First-principles data

compound & system & theory & remark & result \\
\hline
SiHN(CH3)2 adsorbed on Mo(111) & - & rev-vdW-DF2 & - & shortest bond from adsorbate N to surface Mo 2.29 Å; shortest bond from adsorbate Si to surface Mo 2.54 Å; shortest bond from adsorbate H to surface Mo 1.89 Å; C-N bond length within the adsorbate 1.48 Å; N-Si bond length within the adsorbate 1.87 Å; Si-H bond length within the adsorbate 1.68 Å \\
the (1 1 -2 11)[1-100] symmetric tilt grain boundary in hcp Ru & - & r2SCAN & not checked against measurements & work of separation 4.34 J/m² \\
rearranged, otherwise clean β-Ga2O3(010) slab with HF adsorbed at an areal density of 5.1 nm⁻² & removal of one surface atom as H2O(g), 1.37 nm² cell & RPBE//r2SCAN+rVV10 & not checked against measurements; a rebuilt layer, which a real surface needn't reach; an upper bound & removal energy (at the easiest site found, with any ligands taken from the surface) 1.57 eV \\
gaseous VOF2 & name: difluorooxovanadium & B2GP-PLYP-D3(BJ)//ωB97X-D3(BJ) & not checked against measurements; spin-contaminated & anion vertical detachment energy 3.21 eV \\
unsupported 6-cation-layer (100) slab cleaved from ferroelectric o-Hf0.5Zr0.5O2 (Pca21) & polar axis c, Hf and Zr in alternate planes, 1×2 cell, bare, doped with 1 Si for Hf per 51 Å² cell, dopants in the middle layers & PBEsol on r2SCAN+rVV10 geometries & not checked against measurements; includes the doped film's leaving its phase & solution energy (taking up α-cristobalite and giving off monoclinic HfO2) 0.181 eV per Si \\
Y-doped polar orthorhombic ZrO2 (Pca2₁) with Y on 6.25% of cation sites and charge-compensating vacancies on 1.56% of O sites & (111) film at 0% biaxial strain, one quasi-random Zr30Y2O63 cell & r2SCAN & not checked against measurements & lattice constant a 5.290 Å; lattice constant b 5.089 Å; lattice constant c 5.132 Å \\
amorphous HfO2 surface with an OH density of 6.7 nm⁻² & reaction O-H* + HfCl4 → O-HfCl3* + HCl at a full inhibitor layer of iodoethane (bound by EtI → C2H5* + I*; 1.7 per nm²), 1.19 nm² cell & r2SCAN+rVV10 & one patch of a glass that a learned potential made & Bader charge of the reacting O atom at the transition state -1.31 e; Bader charge of the reacting H atom at the transition state 0.42 e; Bader charge of the reacting Hf atom at the transition state 2.47 e; Bader charge of the reacting Cl atom at the transition state -0.45 e \\
the reaction MoO2Br2* + SiI3* → MoO2Br* + SiBrI3* on Si-terminated tetragonal MoSi2(112) & - & harmonic transition-state theory on optB88-vdW//rev-vdW-DF2 & the same calculation in rev-vdW-DF2 missed its lab check on barriers; the surface itself rearranges; further bonds break past the saddle & log10 of the backward rate constant in s⁻¹ (300 °C, per site at unit coverages) 13.1 \\
aqueous conversion of [Mg(H2PO4)(H2O)5]⁺ (octahedral, singlet, ligand bound by 1 phosphoryl O, protonated at phosphoryl O ×2) to [Mg(H2PO4)(H2O)4]⁺ (trigonal bipyramidal, singlet, ligand bound by 1 phosphoryl O, protonated at phosphoryl O ×2) & balanced by liquid water; ligand, in any protonation state: phosphate & PBE0-D3(BJ)/SMD//B3LYP-D4 with no outer waters & not checked against measurements & standard Gibbs energy change at 25 °C 10.4 kJ/mol \\
low-density a-InGaZnO4 model with ρ = 5.53 g·cm⁻³ & Zn atom (neighbours O at 1.98, 2.03, 2.05 and 2.09 Å; H at 1.78 Å; nearest metal Zn at 2.85 Å; 1.78 Å from the defect) at interstitial H (charge 0; as H on metal; nearest metals Zn at 1.8 Å, In at 2.2 Å, In at 3.0 Å, Zn at 3.1 Å and Zn at 3.3 Å) & HSE06 on r2SCAN geometries & a learned potential made the glass; the structure isn't a minimum in HSE06; the isotropic part lacks core polarization; this form is never the stable one in HSE06 & isotropic ⁶⁷Zn hyperfine coupling -40.5 MHz; principal ⁶⁷Zn hyperfine value (smallest in size) -31.6 MHz; principal ⁶⁷Zn hyperfine value (middle in size) -39.2 MHz; principal ⁶⁷Zn hyperfine value (largest in size) -50.8 MHz \\
the gas-phase reaction Hf(CH3O)3Cp + B(OH)(OSiH3)2 → Hf(OB(OSiH3)2)(CH3O)3 + CpH & second reactant: a molecular model of boron's hydroxyl; surface modeled: silica & transition-state theory with Eckart tunneling on PBE0-D3(BJ)//ωB97X-D3(BJ) & not checked against measurements; another of the model's groups binds in the highest saddle, which may lie too low; part of the path wasn't followed, so the barrier may be higher & log10 of the rate constant in cm³ molecule⁻¹ s⁻¹ (100 °C, high-pressure limit) -22.9; log10 of the rate constant in cm³ molecule⁻¹ s⁻¹ (200 °C, high-pressure limit) -21.7; log10 of the rate constant in cm³ molecule⁻¹ s⁻¹ (300 °C, high-pressure limit) -20.9; log10 of the rate constant in cm³ molecule⁻¹ s⁻¹ (400 °C, high-pressure limit) -20.2 \\
H atom transfer from adsorbed CH3CHC to the Si-terminated Mo3Si(110) surface, leaving CH2CHC* & - & r2SCAN+rVV10//rev-vdW-DF2 & the same calculation in rev-vdW-DF2 missed its lab check & activation barrier from the adsorbed reactant 1.14 eV \\
hydroxylated wurtzite ZnO(0001) (5.6 bridging OH/nm²) & C atom (in C4H10Ga; bonded to 2 H, C and Ga; one of 2 alike) of the adsorbed product of the step O-H* + GaEt3 → O-GaEt2* + C2H6, coverage 0.92 per nm² & PBEsol ΔSCF on r2SCAN+rVV10 geometries & its lab check passed, but had no case like this; the slab has an unscreened polarization field; the slab's own field lowers the top's lines by roughly 0.2 eV against the substrate's; the product may have lower forms & core-level C 1s binding energy (from the vacuum level of the adsorbate-free surface, calibrated to one measured line) 287.16 eV \\
wet-chemical oxidation by aqueous HO2⁻ of the Si-H bond in SiH3-H & 3 further explicit waters, etchant at 1 mol/L, multistep oxidation & ωB97M-V/SMD//B3LYP-D4 & this method missed its lab check & Gibbs energy barrier at 25 °C (largest rise from the reactants or any minimum reached first) 82.4 kJ/mol; log10 of the Eyring rate per bond in s⁻¹ (25 °C, 1 mol/L of etchant) -1.6; log10 of the second-order Eyring rate constant per bond in L mol⁻¹ s⁻¹ (25 °C, dilute limit) -1.6 \\
O vacancy near the interface of amorphous HfO2 on single-layer WSe2 & 3.5 Å into the amorphous HfO2 from interface 2, at a site bonded to 4 Hf & HSE06+D3(BJ) & one site in one model; not converged with the cell's size; a lower structure may be missing; this method missed its lab check & effective correlation energy U (charge +1) -0.74 eV \\
reaction AlH2(Cp)* → AlH2* + (Cp)* on Al-terminated γ-TiAl(110) & - & r2SCAN+rVV10//rev-vdW-DF2 & the same calculation in rev-vdW-DF2 missed its lab check; the slab's lower magnetic state isn't used & energy of the transition state relative to the gas-phase reactant -1.65 eV \\